Crystal	Space group	System	Method	Remark	Bi impurity formation energy, referenced to bulk Bi and bulk Si [eV]
nickel monosilicide (NiSi)	Pnma	bismuth-on-silicon substitution (Bi(Si))	PBEsol on r²SCAN geometries	not checked against measurements	2.94